{"formula": "Sr2PdIn3", "sg": "Cm", "xc": "r²SCAN", "average nearest-neighbor distance at the 4-coordinate Pd site [angstrom]": 2.800}
{"formula": "PdV2O6", "sg": "C2/m, monoclinic", "xc": "PBEsol", "average nearest-neighbor distance at the 4-coordinate Pd site [angstrom]": 1.936}